Computed values

Hf$_2$GeSn (R3m) was studied in MS2, where its calculated E$_g$ equals 0.00 eV.
Within DFT-PBE, B3 aluminium arsenide (-3% biaxial (001) strain at constant perpendicular cell length) is found to have a nearest-neighbor distance averaged over all atoms of 2.433 Å, a shortest Al–neighbor distance in the first coordination shell of 2.433 Å and a longest Al–neighbour distance in the first coordination sphere of 2.433 Å.